Simulation summary

Crystal	Space group	Theory	Result
Zn2Sn2S3Se	Cm	HSE06	calculated smallest direct gap 2.257 eV; hole mass (harmonic mean over directions) 1.008 m_e
ordered Ga0.5Al0.5As	Pmm2	PBEsol	calculated smallest direct gap 1.053 eV